rock-salt LaSb (space group Fm-3m), external pressure of 0.5 GPa
functional: LDA (VWN)
DOS near E_F (about ±0.2 eV): 0.141 states/eV per atom

NbMoSSe3 (space group P3m1)
functional: PBE+D3(BJ)
formation energy: -0.82 eV per atom

TaNbCN (space group Cm), -3.6% uniaxial deformation along [010]
functional: PBEsol
unit-cell parameter a: 15.80 angstrom
lattice constant b: 2.910 angstrom
cell parameter along the c axis: 5.473 angstrom
D_calc: 11.87 g/cm3
mean nearest-neighbour distance: 2.181 angstrom
minimum first-shell distance around C: 2.166 angstrom

Li2TaNbO6 (space group R-3)
functional: PBE
calculated band gap: 2.79 eV

TiO2 (space group Fm-3m), lattice parameters set to HfO2 values
functional: PBE
calculated band gap: 1.01 eV
measured: unstrained TiO2 (phase not stated): band gap = 3.0 eV (bulk)

Pt3Ni3Ge2Si (space group Pm), under biaxial strain of -4.5% in the (001) plane, other dimensions fixed
functional: r²SCAN
calculated band gap: 0.00 eV

GaB7P8 (space group Pmm2)
functional: r2SCAN+D3(BJ)
atomic volume: 17.2 Å³/atom

Na4SiCO6 (space group C2), at 8 GPa
functional: PBE
calculated band gap: 3.38 eV